Computed values

tetragonal Sc3RuPt2 in P4/mmm, no. 123 by HSE06 → density of states within about 0.4 eV of the Fermi energy 0.306 states/eV per atom
tetragonal PtPd9Bi2 in P4/mmm, no. 123, neutral Bi_i defect, 24-atom simulation cell by r²SCAN+SOC → density of states within about 0.4 eV of the Fermi energy 0.705 states/eV per atom
monoclinic Y6SiTe3S2 in C2/m, no. 12, neutral Si_Te defect (site 2 of 2), 36-atom simulation cell by HSE06 → density of states within about 0.4 eV of the Fermi energy 0.308 states/eV per atom
Y6SiS5 in C2/m, Se substituting for S (site 2 of 3), 5% Se by rev-vdW-DF2 → density of states within about 0.4 eV of the Fermi energy 0.386 states/eV per atom
tetragonal Sc4Hf4Bi3As in I4mm, no. 107 by EV93 → density of states within about 0.4 eV of the Fermi energy 0.802 states/eV per atom
cubic In3S4 in Fd-3m, no. 227, Ni_In defect (4-fold site), doped with 16.7% nickel by LDA (remark: doubtful: the run may have ended in a false, metastable or unconverged electronic or spin state) → density of states within about 0.4 eV of the Fermi energy 0.386 states/eV per atom, total spin moment per cell 0.000 μ_B, largest atomic spin magnetic moment 0.000 μ_B
tetragonal BaNb4O6 in P4/mmm, no. 123, Pb_Nb defect (5-fold site), 1 of 16 replaced by vdW-DF3-opt1 → density of states within about 0.4 eV of the Fermi energy 0.252 states/eV per atom
hexagonal Sr2NiCuAs2 in P-6m2, no. 187, neutral V_As defect (next to 3 Ni), 24-atom simulation cell by LDA (remark: doubtful) → density of states within about 0.4 eV of the Fermi energy 0.474 states/eV per atom
cubic Fe15Si in Pm-3m, no. 221, neutral Si_Fe defect (site 1 of 4), 32-atom simulation cell by PBEsol → density of states within about 0.4 eV of the Fermi energy 0.960 states/eV per atom, spin polarization near EF 12.64 %, total spin moment per cell 56.42 μ_B, largest atomic spin magnetic moment 2.313 μ_B
YRh3Sn2 in P6mm, Bi substituting for Sn, 1 in 12 by r²SCAN+SOC → density of states within about 0.4 eV of the Fermi energy 0.306 states/eV per atom
Heusler MnCo2Si, Cd_Mn defect, doped with 12.5% cadmium by PBEsol → density of states within about 0.4 eV of the Fermi energy 0.418 states/eV per atom, spin polarization near EF 56.93 %, total spin moment per cell 35 μ_B, largest atomic spin magnetic moment 2.921 μ_B
Hf6GaSb2 in P-62m, Bi substituting for Sb, 1 in 6 by r²SCAN+rVV10 → density of states within about 0.4 eV of the Fermi energy 0.347 states/eV per atom
rhombohedral Y2Rh3Si in R-3m, no. 166 by r²SCAN+rVV10 → density of states within about 0.4 eV of the Fermi energy 0.479 states/eV per atom
orthorhombic WGeSi in Fmm2, no. 42, As_Si defect (site 2 of 3), 1 of 12 replaced by LDA → density of states within about 0.4 eV of the Fermi energy 0.216 states/eV per atom
C15 ZrFe2 in Fd-3m, no. 227, neutral V_Zr defect, 24-atom simulation cell by SCAN → density of states within about 0.4 eV of the Fermi energy 0.736 states/eV per atom, spin polarization near EF -36.09 %, total spin moment per cell 27.96 μ_B, largest atomic spin magnetic moment 2.465 μ_B
Ti2Hf2MoC5 in R-3m by HSE06 → density of states within about 0.4 eV of the Fermi energy 0.171 states/eV per atom
monoclinic Ti4TaRu3Cu2 in Cm, no. 8, neutral Ru_Ti defect (site 3 of 4), 30-atom simulation cell by r²SCAN+SOC → density of states within about 0.4 eV of the Fermi energy 0.646 states/eV per atom
PdNi3GeSi3 in R3, neutral Si vacancy, 32-atom cell by r2SCAN (remark: doubtful: the average over energy may be far from the value at the Fermi level itself, and can even change the other way) → density of states within about 0.4 eV of the Fermi energy 0.363 states/eV per atom
cubic ScCoCuSn in F-43m, no. 216, neutral V_Sc defect, 32-atom simulation cell by HSE06 → density of states within about 0.4 eV of the Fermi energy 0.569 states/eV per atom
tetragonal La2Rh3ZnSi4 in P-4m2, no. 115 by optB88-vdW → density of states within about 0.4 eV of the Fermi energy 0.626 states/eV per atom
monoclinic SbS in Cm, no. 8 by HSE06+D3(BJ) (remark: doubtful) → density of states within about 0.4 eV of the Fermi energy 0.065 states/eV per atom
tetragonal Rh3Ni3Cu2Al8 in P4/mmm, no. 123, neutral Cu_Rh defect (site 1 of 3), 32-atom simulation cell by PBEsol → density of states within about 0.4 eV of the Fermi energy 0.350 states/eV per atom
cubic Ti6Ir7Al16 in Fm-3m, no. 225, neutral O_i defect, 29-atom simulation cell by HSE06 (remark: doubtful) → density of states within about 0.4 eV of the Fermi energy 0.356 states/eV per atom
orthorhombic Au8Ag3Ga2 in Cmmm, no. 65, neutral Ga_Au defect (9-fold site), 26-atom simulation cell by HSE06 → density of states within about 0.4 eV of the Fermi energy 0.278 states/eV per atom